First-principles data

[vdW-DF-cx] TiNbCo2NiAl (space group C2/m): DOS near EF (about ±0.4 eV) = 0.956 states/eV per atom
[PBEsol] BaPt₄O₈ (space group R-3m, rhombohedral) (remark: doubtful: a missing or small moment may come from starting with too little spin, or none): DOS near EF (about ±0.4 eV) = 0.709 states/eV per atom
[r2SCAN] Co₃NiSi₈ (space group Pm-3m, cubic), (110)-plane biaxial strain: +4.5%, cell clamped out of plane: DOS near EF (about ±0.4 eV) = 0.312 states/eV per atom, energy difference ΔE with respect to the unstrained lattice = 62.40 meV atom⁻¹, average in-plane stress (σxx + σyy)/2 (tensile > 0) = 15.78 GPa
[HSEsol] Pt₅Ga (space group P-1, triclinic): DOS near EF (about ±0.4 eV) = 0.622 states/eV per atom
[LDA] TiMo₃Si₂C₆ (space group P3m1, trigonal): DOS near EF (about ±0.4 eV) = 0.446 states/eV per atom
[PBEsol] Sn₂PbC (space group I-42d, tetragonal): DOS near EF (about ±0.4 eV) = 0.244 states/eV per atom, GH = 27.85 GPa, modulus of elasticity (Hill average) = 72.87 GPa, elastic stiffness c11 = 96.38 GPa, elastic stiffness c12 = 41.89 GPa, elastic stiffness c13 = 54.73 GPa
[HSE06] Ba₂Ca₆Zn₃Ag (space group I4mm, tetragonal): DOS near EF (about ±0.4 eV) = 0.736 states/eV per atom, excess enthalpy over a mechanical mixture of P4mm BaCa₃Zn₂ and P4mm BaCa₃Ag₂ = 0.221 meV atom⁻¹
[AM05] Ca₂Pt₃Zn (space group R-3m, rhombohedral): DOS near EF (about ±0.4 eV) = 0.371 states/eV per atom
[r²SCAN+SOC] NbCrC2 (space group P4/mmm): DOS near EF (about ±0.4 eV) = 0.312 states/eV per atom, largest local spin magnetic moment μ_spin = 2.594 Bohr magnetons, maximum absolute site-resolved orbital moment m_orb = 0.020 Bohr magnetons, excess enthalpy over a mechanical mixture of Fm-3m NbC and Fm-3m CrC = 30.15 meV atom⁻¹
[PBEsol] Zr₈Sn₃Ge (space group I4mm, tetragonal): DOS near EF (about ±0.4 eV) = 0.775 states/eV per atom, largest normal-mode wavenumber at the simulation cell's Brillouin-zone center = 240.3 cm^-1, excess enthalpy over a mechanical mixture of P4/nmm Zr₂Ge and P4/nmm Zr₂Sn = 15.12 meV atom⁻¹
[LDA (VWN)] Nb₁₀CoIr (space group C2/m, monoclinic): DOS near EF (about ±0.4 eV) = 0.924 states/eV per atom
[PBEsol] AgPS (space group Pnma, orthorhombic), P = 4.5 GPa: DOS near EF (about ±0.4 eV) = 0.067 states/eV per atom
[PBEsol] ZrPtPdIn (space group Imm2, orthorhombic): DOS near EF (about ±0.4 eV) = 0.574 states/eV per atom, largest normal-mode wavenumber at the simulation cell's Brillouin-zone center = 189.2 cm^-1
[r²SCAN+SOC] Ir₆Zn₃ZrAl₂ (space group Immm, orthorhombic), (100)-plane biaxial strain: -0.75%: DOS near EF (about ±0.4 eV) = 0.230 states/eV per atom
[mBEEF] CdHg₃Se₄ (space group Pm-3m, cubic): DOS near EF (about ±0.4 eV) = 0.367 states/eV per atom
[HSE06] Sc3Ni6ZnIn2 (space group Immm): DOS near EF (about ±0.4 eV) = 0.483 states/eV per atom, excess enthalpy over a mechanical mixture of Fm-3m ScNi₂In and Fm-3m ScNi₂Zn = 6.867 meV atom⁻¹
[OFR2] TiMoGeC₃ (space group P3m1, trigonal), (0001)-plane biaxial strain: -1.6%: DOS near EF (about ±0.4 eV) = 0.200 states/eV per atom
[r²SCAN+rVV10] NbPt₃ (space group Fmmm, orthorhombic): DOS near EF (about ±0.4 eV) = 0.511 states/eV per atom
[HSE06] ZrTiAu₂Al₂ (space group C2/m, monoclinic): DOS near EF (about ±0.4 eV) = 0.565 states/eV per atom, largest normal-mode wavenumber at the simulation cell's Brillouin-zone center = 342.3 cm^-1
[r2SCAN] SrCaPt₂Ga (space group C2, monoclinic): DOS near EF (about ±0.4 eV) = 0.397 states/eV per atom, largest normal-mode wavenumber at the simulation cell's Brillouin-zone center = 218.2 cm^-1, excess enthalpy over a mechanical mixture of Immm Ca₂Pt₂Ga and Immm Sr₂Pt₂Ga = 9.985 meV atom⁻¹
[LDA+U] Sr₅CaMg₂Ag₄ (space group I4/mmm, tetragonal): DOS near EF (about ±0.4 eV) = 0.764 states/eV per atom
[r²SCAN+rVV10] Pt₃MoSe₂Te₆ (space group P3m1, trigonal): DOS near EF (about ±0.4 eV) = 0.453 states/eV per atom
[r²SCAN+rVV10] Fe₃AlGe₂ (space group Cmmm, orthorhombic): DOS near EF (about ±0.4 eV) = 0.444 states/eV per atom, spin polarization ratio near the Fermi energy = -19.75 %, largest local spin magnetic moment μ_spin = 2.202 Bohr magnetons
[PBEsol] TaNb2Mo3 (space group P2/m): DOS near EF (about ±0.4 eV) = 0.713 states/eV per atom
[AM05] FeCoNi₃ (space group Cm, monoclinic): DOS near EF (about ±0.4 eV) = 1.182 states/eV per atom, spin polarization ratio near the Fermi energy = -58.25 %, largest local spin magnetic moment μ_spin = 2.490 Bohr magnetons
[PBEsol] Au₃C (space group R-3m, rhombohedral): DOS near EF (about ±0.4 eV) = 0.436 states/eV per atom, GH = 20.51 GPa, modulus of elasticity (Hill average) = 58.49 GPa, largest normal-mode wavenumber at the simulation cell's Brillouin-zone center = 586.9 cm^-1, ν_VRH = 0.426
[LDA] Re2Se3Te (space group P-6m2): DOS near EF (about ±0.4 eV) = 0.874 states/eV per atom
[SG4] Ca₄Ir₂Pt₂C₃N (space group Fmmm, orthorhombic), at the lattice parameters of Sr₄Ir₂Pt₂C₃N: DOS near EF (about ±0.4 eV) = 0.377 states/eV per atom
[r2SCAN] La₃Ni₂ (space group Fmmm, orthorhombic): DOS near EF (about ±0.4 eV) = 1.049 states/eV per atom, largest normal-mode wavenumber at the simulation cell's Brillouin-zone center = 121.0 cm^-1
[r²SCAN+SOC] Ge₃ScGaTe₆ (space group R3m, rhombohedral): DOS near EF (about ±0.4 eV) = 0.305 states/eV per atom
[LDA] SnCd₂ZnO₄ (space group Imma, orthorhombic): DOS near EF (about ±0.4 eV) = 0.060 states/eV per atom
[OFR2] TiPd₃ (space group I4/mmm, tetragonal): DOS near EF (about ±0.4 eV) = 0.620 states/eV per atom